First-principles data

We ran r²SCAN on rhombohedral Ba₂LaMg₉ (#166) and found that its unscreened plasma energy of free electrons is 3.13 eV, its least unscreened plasma energy over polarisations is 2.97 eV, its lowest plasmon is 9.46 eV, its plasmonic quality −ε1/ε2 at 633 nm is 0.70, its sunlight absorbed by an opaque piece is 33 % and its daylight through a 10 nm film is 34 %. We ran r²SCAN on tetragonal VFe₄Co (#123) and found that its bulk modulus is 166 GPa. When YAgSe2 (P212121) is measured, the density is 5.79 g/cm³ (orthorhombic, AgErSe2 type, X-ray density). When YAgSe2 (P212121) is calculated with r²SCAN, the shear modulus is 24.2 GPa, the Young's modulus is 63.6 GPa, the Poisson ratio is 0.31, the density is 5.91 g/cm³, the hydrostatic bulk modulus is 56.4 GPa and the universal anisotropy index is 0.12. We ran r²SCAN on rhombohedral BiTa₃(PO₄)₆ (#146) and found that its electrons per atom (filled shells, P 3p) is 1.0, its band centre from the valence band top (filled shells, P 3p) is -5.71 eV, its electrons per atom (filled shells, O 2p) is 5.0 and its band centre from the valence band top (filled shells, O 2p) is -3.46 eV. We ran HSE on parakeldyshite (Na₂ZrSi₂O₇) and found that its calculated least direct gap is 6.51 eV and its calculated band gap with spin-orbit coupling is 6.51 eV. We ran r²SCAN on V2RhPd (P4/mmm) and found that its field gradient Vzz (V) is 2.29 ×10²¹ V/m², its field gradient's asymmetry (V) is 0.20, its quadrupole coupling size (V) is 2.89 MHz, its highest NQR line (V) is 0.616 MHz, its field gradient Vzz (Rh) is 2.33 ×10²¹ V/m² and its field gradient's asymmetry (Rh) is 0.00. We ran r2SCAN+rVV10 on monoclinic RbAuBr₂Cl (#12) and found that its calculated least direct gap is 0.44 eV and its calculated band gap with spin-orbit coupling is 0.31 eV. When CsBaFe3F12 (C2/c) is calculated with r2SCAN+U, the Curie Weiss temperature is -308 K. When tetragonal Sr₈ZnBi₅ (#82) is calculated with r2SCAN+rVV10, the formation energy is -1.0 eV/atom. When antiperovskite manganese copper nitride (#221) is calculated with r2SCAN + SOC, the orbital moments (spins along a, Cu) is 0.018 μB. We ran r2SCAN+U on BiCu2F8 (I222) and found that its electrons per atom (filled shells, F 2p) is 5.6 and its band centre from the Fermi level (filled shells, F 2p) is -3.12 eV. We ran r²SCAN on rhombohedral Mn₃Co₂ (#166) and found that its unscreened plasma energy of free electrons is 2.63 eV, its least unscreened plasma energy over polarisations is 2.25 eV, its lowest plasmon is 15.17 eV, its sunlight absorbed by an opaque piece is 44 %, its daylight through a 10 nm film is 17 % and its width of hyperbolic range is 0.00 eV.